First-principles data

GaN (gallium mononitride), defect pair of S at the N position and Li at the Ga position, charge 0, spin 1/2, about Cs symmetry, nucleus: Ga with 4 N at 1.94 to 1.96 Å, 3.51 Å from the atom with the most spin, mean of 2 alike
functional: HSE06
quadrupole coupling eQVzz/h of ⁶⁹Ga: 3.86 MHz
field-gradient asymmetry η: 0.42
net spin on the atom (in its Voronoi cell): -0.001 electrons
net p spin on the atom (in its PAW sphere): -0.001 electrons